{"compound": "Aurivillius-phase SrBi2Ta2O9", "space_group": "No. 36", "system": "W(Sr) center", "method": "r²SCAN", "distance from the W atom to its nearest neighbour, O (charge +1) [Å]": 2.06, "displacement of the W atom from the lattice site (charge +1) [Å]": 1.12, "distance from the W atom to its nearest neighbour, O (charge 0) [Å]": 2.06, "displacement of the W atom from the lattice site (charge 0) [Å]": 1.20}